Computed values

| Formula | Case | Method | Remark | E_seg vs. substitutional solute in bulk IrAl (E_seg < 0: segregation favored) [eV] |
|---|---|---|---|---|
| substitutional Al on the Ir site at the Σ3 (112)[11̄0] symmetric tilt grain boundary of CsCl-type IrAl | substituting on the most compressed Ir site, one antisite atom per 0.88 nm² | DFT (r2SCAN) | not checked against measurements | -0.20 |